Calculated properties

compound, symmetry, case, experiment, functional, remark, result
CuCl2, -, "free-standing 2D crystal, in-plane uniaxial ε = +2.4%, ⊥ shortest lattice translation", -, DFT (r2SCAN), "doubtful: the run may have ended in a false, metastable or unconverged electronic or spin state", density of states within about 0.2 eV of the Fermi level 1.090 states/eV per atom
H3PO4, "Cm, no. 8", external pressure of 1 GPa, -, HSE06+D3, -, calculated band gap 7.88 eV
Sr3RuFe2O9, "P-3m1, no. 164", -, -, DFT (LDA), -, density of states within about 0.4 eV of the Fermi level 0.501 states/eV per atom; spin polarisation near the Fermi level 18.33 %; largest spin moment on one atom 2.777 μB
PdNi2Co2In, "P3m1, no. 156", -, -, SevenNet-l3i5 (machine-learned potential), -, elastic constant C11 235.5 GPa; elastic constant C12 129.1 GPa; elastic constant C13 82.46 GPa; elastic constant C33 234.4 GPa; elastic constant C44 21.79 GPa
AgInZnSiTe4, "I-4, no. 82", -, -, DFT-PBEsol, -, volume 32.3 Å³ per atom
Sr2BiI, "R-3m, no. 166", -, -, hybrid DFT (HSE06), -, mean electron effective mass 0.19 electron masses
InGa6N7, "R3m, no. 160", -, -, hybrid DFT (HSE06), -, calculated smallest direct gap 1.871 eV
monoclinic WO3, "P2_1/c, no. 14", -, band gap = 2.8 eV (approximate), HISS, -, calculated band gap 3.54 eV
Sc3AsS3, "Cm, no. 8", -, -, DFT-PBEsol, -, extinction coefficient at 193 nm 1.262
RbInP, C2/m, -, -, SCAN, -, calculated smallest direct gap 1.094 eV
ZrNbCN, "Pmma, no. 51", +0.5% biaxial strain parallel to (001), -, DFT-PBEsol, -, "density of states within about 0.2 eV of the Fermi level 0.244 states/eV per atom; energy relative to the unstrained cell 1.068 meV/atom; mean in-plane stress, positive in tension 3.139 GPa"
YOI, R-3m, +1.2% biaxial strain in the (0001) plane, -, vdW-DF, -, calculated band gap 2.29 eV
SrPd5, "F-43m, no. 216", -, -, MS-PBEl, -, density of states within about 0.2 eV of the Fermi level 0.798 states/eV per atom
half-Heusler MgPtSn, -, -, -, r2SCAN+rVV10, -, density of states within about 0.2 eV of the Fermi level 0.408 states/eV per atom; mean Fermi velocity 10.11 10⁵ m/s
PdNi6, R-3m, -, -, EAM (force field), -, lowest optical phonon at the zone centre (negative if imaginary) 53.65 cm⁻¹
NaTlZn2P2, "P-3m1, no. 164", -, -, DFT (r2SCAN), -, mean electron effective mass 0.34 electron masses